DFT results

* KSrF3 (R3c, #161): DFT (r2SCAN) ε_inf 1.95, lowest optical phonon frequency at Γ 109 1/cm, highest phonon frequency at Γ with the non-analytical term correction 401 1/cm, average frequency of the IR-active modes 166 1/cm
* Zn3In2Ge3N8 (Pc, #7): DFT (r2SCAN) ε_inf 6.08, lowest optical phonon frequency at Γ 72 1/cm, highest phonon frequency at Γ with the non-analytical term correction 776 1/cm
* Mg3BN3 (P-6m2, #187): DFT (r2SCAN) ε_inf 3.83
* NaC2O2 (P2_1/c, #14): DFT (r2SCAN) ε_inf 2.72
* Na2TiSi4O11 (I4, #79): DFT (r2SCAN) ε_inf 2.70, lowest optical phonon frequency at Γ 91 1/cm, highest phonon frequency at Γ with the non-analytical term correction 1176 1/cm, average frequency of the IR-active modes 225 1/cm
* KLiBeF4 (R3): DFT (r2SCAN) ε_inf 1.75
* Lu2ZnS4 (Pnma): DFT (r2SCAN) ε_inf 5.63, lowest optical phonon frequency at Γ 42 1/cm, highest phonon frequency at Γ with the non-analytical term correction 375 1/cm
* ScTa3N6 (R-3, #148): DFT (r2SCAN) ε_inf 9.67, frequency of the lowest-lying optical mode 101 1/cm, highest phonon frequency at Γ with the non-analytical term correction 824 1/cm, largest principal refractive index 3.19, max. principal BEC of Sc 6.04 e
* Ba4Sb2O (I4mm): DFT (r2SCAN) ε_inf 7.85, lowest optical phonon frequency at Γ 51 1/cm, highest phonon frequency at Γ with the non-analytical term correction 251 1/cm, average frequency of the IR-active modes 82 1/cm
* K2Mo4O13 (P6): DFT (r2SCAN) ε_inf 4.44, lowest optical phonon frequency at Γ 13 1/cm, highest phonon frequency at Γ with the non-analytical term correction 960 1/cm, average frequency of the IR-active modes 91 1/cm
* Na2SrSnSe4 (Fmm2, #42): DFT (r2SCAN) ε_inf 5.57
* Ca2IrH5 (I4mm, #107): DFT (r2SCAN) ε_inf 5.71, lowest optical phonon frequency at Γ 153 1/cm, highest phonon frequency at Γ with the non-analytical term correction 2037 1/cm, average frequency of the IR-active modes 161 1/cm